Simulation summary

Within PBE0@PBE, the (100) face of GaAl2P2N (Imm2) (d_slab = 9.0 Å) is found to have an electron affinity of 3.7 eV.
Within RPBE, a neutral Sn vacancy in ZrSnTe (P4/nmm) (24-atom cell, μi = μi(pure element)) (remark: doubtful: it includes the strain energy of another functional's geometry) is found to have a defect formation energy of 0.6 eV.
Within HSE06@PBE, a neutral S vacancy in a sheet of WMo2S6 (simulation box of 36 atoms) is found to have an electron affinity of 4.2 eV.
Within PET-MAD-S 1.6 (machine-learned potential), TiW2CN2 (P-6m2) is found to have an elastic constant C44 of 202.8 GPa, a Poisson's ratio (Hill average) of 0.210, a longitudinal speed of sound in a polycrystal of 6.554 km/s, a transverse speed of sound in a polycrystal of 3.970 km/s and an elastic Debye temperature of 604.1 K.